DFT results

| Formula | System | Method | Remark | Core-level Hf 4f7/2 binding energy (from the vacuum level of the adsorbate-free surface, calibrated to one measured line) [eV] |
|---|---|---|---|---|
| amorphous HfO₂ with 6.7 F atoms/nm² | surface Hf atom (bonded to 3 O and 4 F, and to Cl of the adsorbate; 2.7 Å below the adsorbate-free surface's top heavy atom) beside intact adsorbed HCl, 0.84 nm⁻² coverage | PBEsol ΔSCF on r²SCAN+rVV10 geometries | its lab check passed, but had no case like this; one small patch, and a learned potential made the glass; the surface is metastable, as it has a lower form; its calibration, in a metal, may not carry over; at best metastable, as a reacted form is lower; less sure for a transition metal in a compound | 22.42 |
| anatase TiO₂(001) hydroxylated to 4.7 terminal OH groups/nm² | Hf atom (bonded to 4 N, and to 2 O of the surface) of intact adsorbed Hf(NMe2)4, 0.78 nm⁻² coverage | r²SCAN ΔSCF on r²SCAN+rVV10 geometries | its lab check passed, but had no case like this; the real surface's full reconstruction is left out; its calibration, in a metal, may not carry over; at best metastable, as a reacted form is lower; less sure for a transition metal in a compound | 21.42 |